Computed values

- (101) surface of α-cristobalite SiO₂ with a single-silanol density of 4.9 nm⁻², etch step (*O)2SiF2 + CHF3(g) → (*O)SiF3 + *OCHF2 (CHF3 breaking the Si-O back bond; once the site has reacted with 1 HF), 1.63 nm² cell: r2SCAN+rVV10 (remark: charges from the smooth valence density) transition-state Bader charge summed over all atoms of the incoming gas -0.04 e, Σq_Bader (gas-derived atoms, products adsorbed) -0.26 e